Calculated properties

Ti2Ag3 (P4/nmm), (100) surface, 6.7 Å film by GGA-PBEsol -> D(E) averaged from about 0.2 eV below to about 0.2 eV above EF 1.020 states/eV per atom, spin polarization P close to the Fermi level 2.34 %, largest local spin magnetic moment μ_spin 1.190 μB
Zr4AlC2Sb (P-6m2), neutral Al-on-Sb antisite, 32-atom cell by BEEF-vdW -> D(E) averaged from about 0.4 eV below to about 0.4 eV above EF 0.388 states/eV per atom
Pd9Au2Ag (P4/mmm), neutral Pd vacancy (site 4 of 4), 24-atom cell, from the pure elements by HSE (remark: doubtful: it includes the strain energy of another functional's geometry) -> formation energy 1.1 eV
tetragonal Cs₂AgF₅ (No. 123), neutral vacant Ag site, simulation box of 32 atoms by r²SCAN -> avg. 1NN radial relaxation around the defect (+ outward, − inward) 0.390 angstrom, maximum host-atom displacement 0.441 angstrom
FeRh4 (I4/mmm) by r²SCAN (remark: not the ground state) -> unit-cell parameter a 2.708 angstrom, unit cell dimension c 18.46 angstrom, crystallographic density Dx 11.46 g/cm³, average nearest-neighbor distance 2.631 angstrom, smallest interatomic separation 2.608 angstrom
monoclinic RbGeF₂Cl (No. 11), (010) surface plane, t_film = 15.0 Å by GGA-PBEsol -> CBM depth below vacuum 2.6 eV
monoclinic NbWS₃Te (No. 6), neutral Nb-on-W antisite defect, simulation box of 36 atoms by HSE06+D3(BJ) -> D(E) averaged from about 0.4 eV below to about 0.4 eV above EF 0.313 states/eV per atom
tetragonal CoCu₃Al₅ (No. 119), (100) surface plane, t_film = 8.0 Å by HSE -> magnetic moment 0.1 μB per atom
monoclinic YbH₂O₂Cl (No. 11), (010) surface plane, t_film = 5.3 Å by GGA-PBEsol -> electron work function 6.7 eV
tetragonal Y₂HfN₃ (No. 139), neutral vacant N site (next to 4 Hf and 2 Y), simulation box of 30 atoms by r²SCAN -> D(E) averaged from about 0.4 eV below to about 0.4 eV above EF 0.207 states/eV per atom
HfZrCoAs (P21/m), (001) surface, 14.0 Å film by GGA-PBEsol -> D(E) averaged from about 0.2 eV below to about 0.2 eV above EF 0.948 states/eV per atom
tetragonal Nd₂BiSb₃O₈I₂ (No. 107) by SevenNet-0 (machine-learned potential) -> Hill-averaged shear modulus GH 24.85 GPa, Young's modulus E in the Hill approximation 64.04 GPa, highest Γ-point phonon frequency of the simulation cell 504.0 cm⁻¹, mixing energy relative to NdBi₂O₄I and NdSb₂O₄I in the P4/mmm structure -11.08 meV atom⁻¹, νH 0.289, polycrystalline longitudinal sound velocity 3.483 km s⁻¹
trigonal TiNbCAs (No. 164), neutral C-on-Ti antisite defect, simulation box of 32 atoms by GGA-PBEsol -> D(E) averaged from about 0.4 eV below to about 0.4 eV above EF 0.407 states/eV per atom
monoclinic MnAlTe₄ (No. 10), 2D sheet, 1 ML by optB88-vdW -> electron work function 5.3 eV
triclinic Ti₂WMoC₃ (No. 1), Ta substitutional on Mo, sublattice concentration 1/4 by HISS -> D(E) averaged from about 0.4 eV below to about 0.4 eV above EF 0.264 states/eV per atom
monoclinic AgCd₂GaSe₄ (No. 8), (010) surface plane, t_film = 10.4 Å by PBEsol+D3(BJ) (remark: doubtful: it includes the strain energy of another functional's geometry) -> surface energy γ 0.5 J/m^2